crystal	symmetry	case	theory	remark	result
LuAu3Al7	No. 167	Lu(4d) photoemission peak, reference: lutetium, in space group 194	r²SCAN	-	core-level shift (CLS) 0.79 eV; initial-state contribution to the binding energy shift 0.43 eV; screening contribution to the core-level shift 0.36 eV
MgInAlS4	No. 82	-	HSE06	-	ε∞ 4.38; optical index n 2.09; birefringence 0.021; normal-incidence reflectivity from ε∞ 0.125; electronic dipole polarizability 21.3 Å³ per formula unit
SiO2	Fd-3m	electrons	r2SCAN + spin-orbit coupling	-	Seebeck coefficient S at T = 600 K and doping concentration 1e+18 cm⁻³ -519 uV/K; Seebeck coefficient S at T = 600 K and doping concentration 1e+19 cm⁻³ -322 uV/K; Seebeck coefficient S at T = 600 K and doping concentration 1e+20 cm⁻³ -143 uV/K
SrBi2O6	P-31m	at 600 K	r²SCAN	-	lattice thermal conductivity (κl) along [100] 3.5 W/(m·K); lattice thermal conductivity κl in the b direction 3.5 W/(m·K); c-axis lattice thermal conductivity 1.8 W/(m·K)
2H-gallium arsenide	-	-	HSE06 + spin-orbit coupling	-	intrinsic Saa(600 K) -756 uV/K; intrinsic Saa(900 K) -529 uV/K; intrinsic Seebeck coefficient along the c axis at 600 K -760 uV/K; intrinsic Seebeck coefficient along the c axis at 900 K -521 uV/K
TbMoB4	No. 55	T/K = 600	r²SCAN	-	lattice thermal conductivity (κl) along [100] 12 W/(m·K); lattice thermal conductivity κl in the b direction 12 W/(m·K); c-axis lattice thermal conductivity 16 W/(m·K)
CrThS3	No. 62	-	r²SCAN	-	mean on-site force constant Φii of Cr 122 N/m; mean on-site force constant Φii of Th 145 N/m; mean on-site force constant Φii of S 117 N/m
NiAs-type titanium arsenide	-	-	r²SCAN	-	rms vibrational amplitude of titanium in the c direction at 298 K 0.066 angstrom; r.m.s. amplitude of thermal vibration of Ti transverse to the c-axis at T = 298 K 0.079 angstrom; rms vibrational amplitude of arsenic in the c direction at 298 K 0.069 angstrom; r.m.s. amplitude of thermal vibration of As transverse to the c-axis at T = 298 K 0.068 angstrom
orthorhombic lanthanum dititanate	No. 36	-	r²SCAN	signs depend on the cell's orientation	piezoelectric coefficient e15 -1.51 C/m2; piezoelectric coefficient e24 0.64 C/m2; piezoelectric coefficient e31 -0.24 C/m2; piezoelectric coefficient e32 -0.99 C/m2; piezoelectric coefficient e33 -5.29 C/m2
Sr2SnMoO6	No. 14	Mo(3d) photoemission peak, reference: molybdenum, in space group 229	r²SCAN	-	EB referred to the valence-band maximum (VBM) 228.85 eV; core-level shift (CLS) 0.95 eV; initial-state contribution to the binding energy shift 1.33 eV; screening contribution to the core-level shift -0.38 eV
Mn(H2PO4)2·2H2O	No. 14	-	r2SCAN+U+rVV10	-	isochoric specific heat capacity (298 K) 0.903 kJ/(kg K)
La5O2NS4	No. 12	-	r²SCAN	-	wavenumber ν̃ of the most intense IR line 402 cm^-1; maximum IR mode intensity 1369 km/mol; combined IR intensity of all vibrational modes 10563 km/mol; max. polar LO freq. 532 cm^-1